compound & method & remark & log10(k$_1$/s⁻¹), forward step, T = 200 °C & log10(k$_1$/s⁻¹), forward step, T = 300 °C & log10(k$_1$/s⁻¹), forward step, T = 400 °C & log10 of the site-normalized backward rate constant in s⁻¹ at unit coverages, 300 °C \\
\hline
RuH$_2$(PF$_3$)* dissociation into RuH$_2$* and PF$_3$* on Ru(0001) & harmonic transition-state theory on RPBE//rev-vdW-DF2 & an earlier saddle may be higher & 8.4 & 9.1 & 9.5 & 7.4 \\
COOH* dissociation into CO* and OH* on Mo(110) & harmonic transition-state theory on RPBE//rev-vdW-DF2 & - & 9.2 & 9.8 & 10.3 & -1.2 \\